First-principles data

r2SCAN+rVV10 run on ytterbium-doped HfO₂ in the polar Pca2_1 phase, Yb on 18.8% of cation sites with compensating V_O on 4.69% of O sites, no applied stress, one SQS realization with cell contents Hf₂₆Yb₆O₆₁ (remark: the polar phase is strongly distorted; a more distorted form of the stress-free polar phase is lower) finished: mean Z* of Yb = 3.84 e, mean Z* of Hf = 5.10 e, mean Z* of O = -2.55 e